Computed values

Crystal & Space group & lab value & Theory & Result \\
\hline
Hg2O12S3Zn2 & C2/c & - & r2SCAN+rVV10 & density 5.46 g cm⁻³; decomposition energy (negative if stable) 33 meV/atom; cohesion energy 3.93 eV/atom \\
BeP2W & R3m & - & DFT-r2SCAN & density 7.16 g cm⁻³; decomposition energy (negative if stable) 160 meV/atom; cohesion energy 4.87 eV/atom \\
rutile CrO2 & - & density 4.89 g/cm³ (rutile, X-ray density), cohesive energy 5.16 eV per atom & r2SCAN+rVV10 & density 4.97 g cm⁻³; cohesion energy 5.39 eV/atom; electronic density of states at the Fermi level N(E_F) 0.14 per eV per atom \\
AuC3N3Zn & Aem2 & - & DFT-r2SCAN & density 3.77 g cm⁻³; decomposition energy (negative if stable) 290 meV/atom; cohesion energy 5.05 eV/atom \\